First-principles data

HSE06+D3 gives Cd₂GeTe₄ (space group I4̄, no. 82) a net magnetic moment μ of 0.00 μB/atom.

r2SCAN+rVV10 gives SiAs₄Se₈ (space group C2, no. 5) a net magnetic moment μ of 0.00 μB/atom.

HSE06 predicts that Sr3Ag2O5 (space group I-4m2) has a net magnetic moment μ of 0.00 μB/atom.

r2SCAN gives ReTi₃ (space group Fm3̄m, no. 225) a net magnetic moment μ of 0.63 μB/atom.

HSE06 gives YZnPO (space group R-3m) a net magnetic moment μ of 0.00 μB/atom.

PBEsol gives Ga₈CoTb₂ (space group P4/mmm, no. 123) (remark: 4f moments left out) a net magnetic moment μ of 0.00 μB/atom.

r2SCAN0 predicts that Zr₃Y₄O₁₂ (space group P1̄, no. 2) has a net magnetic moment μ of 0.00 μB/atom.

r2SCAN+rVV10 gives BaC₄O₄ (space group I4/mcm, no. 140) a net magnetic moment μ of 0.00 μB/atom.

r2SCAN+U gives NiAgF₅ (space group C2/c, no. 15) a net magnetic moment μ of 0.00 μB/atom.

r2SCAN gives Ta₇RaO₉ (space group P4/mmm, no. 123) a net magnetic moment μ of 0.00 μB/atom.

PBEsol predicts that La4Cu (space group I4/m) has a net magnetic moment μ of 0.00 μB/atom.

r2SCAN predicts that Co₆Fe₅TiDy (space group Imm2, no. 44) (remark: 4f moments left out) has a net magnetic moment μ of 1.61 μB/atom.

r2SCAN+U gives V₂NaO₅ (space group Pmmn, no. 59) a net magnetic moment μ of 0.00 μB/atom.

r2SCAN+rVV10 gives ZnH₂Se₂O₈ (space group P2₁/c, no. 14) a net magnetic moment μ of 0.00 μB/atom.

r2SCAN predicts that ZnRh₄Si₂ (space group P4/mmm, no. 123) has a net magnetic moment μ of 0.00 μB/atom.

PBEsol gives Sc₆As₅Te (space group C2/m, no. 12) a net magnetic moment μ of 0.00 μB/atom.

r2SCAN+rVV10 gives kermesite (Sb₂OS₂) (space group P1̄, no. 2) a net magnetic moment μ of 0.00 μB/atom.

r2SCANh gives GaInMgO₄ (space group P4₁22, no. 91) a net magnetic moment μ of 0.00 μB/atom.

r2SCAN+rVV10 gives In4GeSb2Te (space group I-42m) a net magnetic moment μ of 0.00 μB/atom.

r2SCAN predicts that Cd₂La (space group P6/mmm, no. 191) (remark: the magnetic order is undecided) has a net magnetic moment μ of 0.09 μB/atom.

r2SCAN+rVV10 gives In₂TiMg (space group P4/mmm, no. 123) a net magnetic moment μ of 0.00 μB/atom.

HSE06 gives HfCuRbSe₃ (space group P2₁/m, no. 11) a net magnetic moment μ of 0.00 μB/atom.

r2SCAN predicts that K2Cd(CO3)2 (space group R-3m) has a net magnetic moment μ of 0.00 μB/atom.

r2SCAN predicts that VMo2O6 (space group P42/mnm) has a net magnetic moment μ of 0.00 μB/atom.

r2SCAN gives In₃Sc₁₀Te₃ (space group P6̄2m, no. 189) a net magnetic moment μ of 0.00 μB/atom.

r2SCAN+rVV10 gives orthorhombic TeF₆ a net magnetic moment μ of 0.00 μB/atom.

HSE06+D3 gives (CH₃NH₃)₂HgI₄ (space group Cmce, no. 64) a net magnetic moment μ of 0.00 μB/atom.

r2SCAN+U predicts that NiV2O6 (space group P-1) (remark: the magnetic order is undecided) has a net magnetic moment μ of 0.22 μB/atom.

r2SCAN predicts that InLi₄SbO₆ (space group C2, no. 5) has a net magnetic moment μ of 0.00 μB/atom.

r2SCAN predicts that Al₆CuLa (space group P4/mmm, no. 123) has a net magnetic moment μ of 0.00 μB/atom.

r2SCAN+rVV10 predicts that SnTe₅ (space group P2/m, no. 10) has a net magnetic moment μ of 0.00 μB/atom.

HSE06+D3 gives ZrOTe (space group P4/nmm, no. 129) a net magnetic moment μ of 0.00 μB/atom.